At the r2SCAN level, InAs (space group F-43m) (in compression along [110], other stresses relaxed) (remark: past the first instability in r2SCAN) shows a frequency of the softest non-translational phonon mode in a small supercell under 14% compressive strain (negative values denote imaginary modes) of 0.69 THz, a frequency of the softest non-translational phonon mode in a small supercell under 16% compressive strain (negative values denote imaginary modes) of -0.36 THz and a frequency of the softest non-translational phonon mode in a small supercell under 18% compressive strain (negative values denote imaginary modes) of -0.79 THz.